| compound | space group | system | theory | remark | result |
|---|---|---|---|---|---|
| ordered ScSe0.5S0.5 (11-20) | P63/mmc | d_slab = 9.2 Å | DFT (LDA) | - | density of states within about 0.4 eV of the Fermi level 0.651 states/eV per atom |
| Y2Ag2Mg3 | C2/m | - | DFT-PBEsol | - | density of states within about 0.4 eV of the Fermi level 0.665 states/eV per atom; shear modulus (Hill average) 26.26 GPa; Young's modulus (Hill average) 68.50 GPa; highest zone-centre vibration of the computed cell 272.5 cm⁻¹; Poisson's ratio (Hill average) 0.304; longitudinal speed of sound in a polycrystal 4.372 km/s |
| Si3C2Ge | P-4m2 | - | GFN1-xTB (tight binding) | - | density of states within about 0.4 eV of the Fermi level 0.097 states/eV per atom |
| Ba2Mg3Al | R-3m | neutral antisite barium on the magnesium sublattice, 24-atom simulation cell | DFT-HSE06 | - | density of states within about 0.4 eV of the Fermi level 0.628 states/eV per atom |
| Ba3Hg10In | C2/m | gold atom occupying a mercury lattice site (10-fold site), 1 of 20 replaced | DFT-r2SCAN | - | density of states within about 0.4 eV of the Fermi level 0.495 states/eV per atom |
| C15 YCo2 | - | strontium atom occupying an yttrium lattice site, Sr doping level: 25% | optPBE-vdW | - | density of states within about 0.4 eV of the Fermi level 1.269 states/eV per atom; spin polarisation near the Fermi level -44.58 %; net spin moment of the cell 6.333 μB; largest spin moment on one atom 0.947 μB |
| Mg3Ga | Fmmm | - | DFT-PBEsol | - | density of states within about 0.4 eV of the Fermi level 0.391 states/eV per atom |
| NbVFe2 | P4/mmm | - | DFT-r2SCAN | doubtful | density of states within about 0.4 eV of the Fermi level 0.818 states/eV per atom; spin polarisation near the Fermi level 16.75 %; largest spin moment on one atom 2.300 μB |
| LaPtSi2 | C2/c | - | SOGGA | - | density of states within about 0.4 eV of the Fermi level 0.373 states/eV per atom |
| CdSb2 | P-3m1 | - | r2SCAN+rVV10 | - | density of states within about 0.4 eV of the Fermi level 0.426 states/eV per atom |
| V6WSi | Pm-3 | Hf substituting for V, 1 in 24 | DFT-HSE06 | - | density of states within about 0.4 eV of the Fermi level 0.611 states/eV per atom |
| Ag2GaSnSe4 | I-4 | lithium atom occupying a silver lattice site (site 1 of 2), 1 of 10 replaced | DFT-HSE06 | - | density of states within about 0.4 eV of the Fermi level 0.248 states/eV per atom |
| Sc2Mn3Fe | P63/mmc | neutral antisite scandium on the iron sublattice, 36-atom simulation cell | DFT-HSE06 | - | density of states within about 0.4 eV of the Fermi level 0.612 states/eV per atom; spin polarisation near the Fermi level -50.29 %; net spin moment of the cell 58.9 μB; largest spin moment on one atom 3.459 μB |
| TiRuIrSn | Imm2 | - | SG4 | - | density of states within about 0.4 eV of the Fermi level 0.368 states/eV per atom |
| CuAu11Si2 | Cm | close dopant pair | DFT-HSE06 | - | density of states within about 0.4 eV of the Fermi level 0.268 states/eV per atom |
| ordered Si0.5Ge0.25Sn0.25 | R-3m | cobalt atom occupying a silicon lattice site (next to 3 Ge and 1 Sn), 1 of 16 replaced | optB88-vdW | - | density of states within about 0.4 eV of the Fermi level 0.180 states/eV per atom |
| TaNbCAs | P-6m2 | - | DFT-HSE06 | - | density of states within about 0.4 eV of the Fermi level 0.277 states/eV per atom |
| MgZr5In6 | P-1 | hafnium atom occupying a zirconium lattice site (next to 8 In, 1 Mg and 3 Zr), 1 of 10 replaced | DFT-r2SCAN | - | density of states within about 0.4 eV of the Fermi level 0.542 states/eV per atom |
| Sr2FeO3Cl | P4/nmm | nitrogen atom occupying an oxygen lattice site (next to 1 Fe), N doping level: 16.7% | LDA+U | - | density of states within about 0.4 eV of the Fermi level 0.141 states/eV per atom; spin polarisation near the Fermi level 99.34 %; net spin moment of the cell 9 μB; largest spin moment on one atom 4.081 μB |
| FeB-type ZrGe | - | silicon atom occupying a germanium lattice site, 1 of 16 replaced | r2SCAN+D3(BJ) | - | density of states within about 0.4 eV of the Fermi level 0.290 states/eV per atom |
| Fe2Co5Ni | I4/mmm | neutral Ni-on-Co antisite (next to 8 Co and 4 Fe), 32-atom cell | TM | - | density of states within about 0.4 eV of the Fermi level 0.866 states/eV per atom; spin polarisation near the Fermi level -60.05 %; net spin moment of the cell 56.46 μB; largest spin moment on one atom 2.711 μB |
| Mg7In2Ga2 | C2/m | Cd substituting for In, 1 in 6 | DFT-r2SCAN | - | density of states within about 0.4 eV of the Fermi level 0.332 states/eV per atom |
| Ag2Cu3Al2 | P3m1 | palladium atom occupying a silver lattice site (next to 9 Ag and 3 Al), Pd doping level: 25% | DFT-r2SCAN | - | density of states within about 0.4 eV of the Fermi level 0.259 states/eV per atom |
| La2Ir | P-3m1 | neutral H interstitial, 27-atom cell | SCAN+rVV10 | - | density of states within about 0.4 eV of the Fermi level 0.714 states/eV per atom |
| MoIr2Co | Cmcm | - | BEEF-vdW | - | density of states within about 0.4 eV of the Fermi level 0.874 states/eV per atom |
| Cu7Sn | Fm-3m | neutral antisite copper on the tin sublattice, 32-atom simulation cell | N12 | - | density of states within about 0.4 eV of the Fermi level 0.273 states/eV per atom |
| Ba2CaPt7Al2 | C2/m | cadmium atom occupying an aluminum lattice site, 1 of 6 replaced | optB88-vdW | - | density of states within about 0.4 eV of the Fermi level 0.410 states/eV per atom |
| Mn3TeO8 | C2/m | nitrogen atom occupying an oxygen lattice site (site 1 of 3), N doping level: 12.5% | r2SCAN+rVV10 | not the ground state | density of states within about 0.4 eV of the Fermi level 0.114 states/eV per atom; spin polarisation near the Fermi level 91.15 %; net spin moment of the cell 10 μB; largest spin moment on one atom 3.294 μB |
| Fe3Pd13 | Amm2 | silver atom occupying a palladium lattice site (site 3 of 7), 1 of 26 replaced | DFT-r2SCAN | - | density of states within about 0.4 eV of the Fermi level 0.716 states/eV per atom; spin polarisation near the Fermi level -48.39 %; largest spin moment on one atom 3.581 μB |
| UOS | P4/nmm | - | DFT-r2SCAN | doubtful | density of states within about 0.4 eV of the Fermi level 0.400 states/eV per atom; spin polarisation near the Fermi level 97.68 % |
| Zr3SeTe5 | P3m1 | - | HISS | - | density of states within about 0.4 eV of the Fermi level 0.119 states/eV per atom |
| CrMnAl | I4mm | Fe substituting for Cr, 1 in 9 | HSE03 | - | density of states within about 0.4 eV of the Fermi level 0.564 states/eV per atom |